DFT results

Compound  Space group  System  Theory  Result
Zr4PtCu(110) surface  P4/mmm  7.0 Å thick  PBEsol  WF 3.80 eV
tetradymite (Bi2Te2S)  -  Si atom occupying a S lattice site, Si doping level: 25%  rVV10  calculated energy of the lowest unoccupied state relative to the highest occupied state 0.000 eV
theta-TaN  P-6m2  -  HSEsol  DOS within ~0.4 eV of EF 0.025 states/eV per atom
Ba3SnN(11-20) surface  P6_3/mmc  15.1 Å thick  r2SCAN  surface energy σ 0.50 J/m^2